SevenNet-l3i5 (machine-learned potential) predicts that Sc₄P₂SbAsO₁₆ in Immm, no. 71 (ε_[010] = +1.2%, uniaxial) has a strain energy per atom of 1.511 meV/atom and a σ_uniaxial (tensile > 0) of 3.715 GPa.